DFT results

LaNi₁₀Sc (Pmmm), neutral interstitial C, 24-atom cell, from the pure elements by HSE06 (remark: doubtful: it includes the strain energy of another functional's geometry) -> defect formation energy 1.81 eV
In₈S₂Se₃Te₃ (Pm), neutral In-on-Te antisite defect (site 2 of 3), 32-atom cell, from the pure elements by SevenNet-l3i5+D3(BJ) (machine-learned potential) -> defect formation energy 1.34 eV
VS2N3Cl2 (P-1), neutral N vacancy (next to 1 S and 1 V), 32-atom cell, from the pure elements by LDA -> defect formation energy 0.67 eV
Mg₃Ru (I4/mmm), neutral Ru-site vacancy, 32-atom cell, Ru-rich by PET-OMAD-S (machine-learned potential) -> defect formation energy 0.43 eV